First-principles data

crystal & system & functional & remark & initial-state contribution to the O 1s binding energy shift from the average over O atoms in the defect-free film [eV] & initial-state chemical shift of the O 1s XPS binding energy from the same atom's defect-free value [eV] \\
\hline
InGaZnO4 in the amorphous state & O atom (bonded to 1 In and 2 Ga; 3.84 Å from the defect) at interstitial H (charge -1; as a hydroxyl; nearest metals Zn at 2.4 Å, Zn at 2.5 Å, Ga at 2.5 Å, Ga at 2.5 Å and In at 2.8 Å) & DFT-r2SCAN & not checked against measurements; a learned potential made the glass; metals trap two of the electrons, and in HSE06 such forms are almost never as stable as charge +1; without the cell's charged background, about 0.2 eV higher per unit of positive charge; with the core hole its sign may differ & -0.25 & -0.17 \\